r²SCAN+D3(BJ) run on Zr2WMoC4 (P2/m), Zr_Mo (q = 0) center, 32-atom cell, from the pure elements finished: formation energy = -1.84 eV
GW (G₀W₀@HSE06) run on K2BrClF2 (Fmm2) finished: theoretical band gap = 6.44 eV
r²SCAN-L run on WVS2Se2 (P1), Va_Se (q = 0) center (site 2 of 4), 24-atom cell finished: density of states within about 0.4 eV of the Fermi level = 0.463 states/eV per atom
r²SCAN+D3(BJ) run on Cu4Ge2Te3Se3 (P1) (remark: doubtful: it includes the strain energy of another functional's geometry) finished: energy of mixing from Cu2GeSe3 and Cu2GeTe3 in the Cmc21 structure = 5.126 meV/atom
optB88-vdW run on Ca2BiSb (R3m) finished: density of states within about 0.4 eV of the Fermi level = 0.218 states/eV per atom
r2SCAN meta-GGA run on Cu2MoCl6 (R3), sheet, 2 layers finished: density of states within about 0.2 eV of the Fermi level = 0.560 states/eV per atom, spin polarisation near the Fermi level = 99.99 %, largest spin moment on one atom = 1.814 μB
HSE12s run on CoCu6 (R-3) finished: theoretical band gap = 0.00 eV
mBEEF run on omega-phase titanium, As_Ti center (11-fold site), 1 in 36 (remark: doubtful: it includes the strain energy of another functional's geometry) finished: substitution energy = -1.38 eV
TASK run on GeSi5 (P63mc), Vac_Ge (q = 0) center, 48-atom cell (remark: doubtful: the cells may differ in a second way, such as a distortion that only some of them made, so their differences needn't come from the stated change) finished: theoretical gap between filled and empty levels = 0.000 eV
DFT-LDA run on Fe2Co3 (R-3m), (0001) slab, 4.0 Å film finished: density of states within about 0.2 eV of the Fermi level = 1.317 states/eV per atom, spin polarisation near the Fermi level = -62.19 %, largest spin moment on one atom = 2.575 μB, magnetocrystalline anisotropy (positive for an easy axis) = 0.108 meV/atom, orbital moment of the most magnetic element = 0.056 μB
DFT (PBEsol) run on V2CoNi5 (I4/mmm) finished: magnetic moment = 0.12 μB/atom
PET-OMat-S (machine-learned potential) run on BaAu2InBi (I-4m2), (100) slab, 4.7 Å film finished: surface energy = 0.47 J/m2
WC run on Cs3Li2Br5 (Cm), Se_Br center (3-fold site), 1 in 15 finished: net spin moment of the cell = 1 μB, largest spin moment on one atom = 0.716 μB
HSE06 hybrid DFT run on YNiP2 (I-4m2), As_P center, 1 in 18 finished: substitution energy = 0.36 eV
HSE06 hybrid DFT run on Cu2SnSiF12 (P-1) finished: mean distance from Sn to its 6 nearest neighbours = 1.968 Å
rVV10 run on Co2CrS4 (P-42m) finished: volume = 19.0 Å³/atom
WC run on FePt2 (I4/mmm) finished: magnetic moment = 1.17 μB/atom
DFT (PBEsol) run on Ga3AlPSb3 (P3m1), (11-20) slab, 8.4 Å film finished: ionization potential = 4.91 eV
r²SCAN+SOC run on Sc6ZrS8 (Fm-3m), Vac_Sc (q = 0) center, 30-atom cell, from the pure elements (remark: doubtful: it includes the strain energy of another functional's geometry) finished: formation energy = 1.74 eV
v2-sregTM run on Pd2BiO4 (P-1), Sn_Bi center, 1 in 4 finished: density of states within about 0.4 eV of the Fermi level = 0.211 states/eV per atom
MACE-MPA-0 (machine-learned potential) run on RbLiZnTeS (C2221) finished: volume = 27.5 Å³/atom
PET-OMat-S (machine-learned potential) run on Ir2PdGa3 (P4/mmm) finished: elastic constant C44 = 53.49 GPa, Poisson's ratio (Hill average) = 0.362, longitudinal speed of sound in a polycrystal = 4.323 km/s, transverse speed of sound in a polycrystal = 2.009 km/s, elastic Debye temperature = 275.6 K
HSE06 hybrid DFT run on LiZrPdAl (F-43m) finished: theoretical widest gap near the Fermi level = 1.101 eV, theoretical gap between filled and empty levels = 1.101 eV
HSE06 hybrid DFT run on CuSbF6 (cuprous hexafluoroantimonate) (P-31c), Mg_Cu center, 1 in 6 finished: density of states within about 0.4 eV of the Fermi level = 0.062 states/eV per atom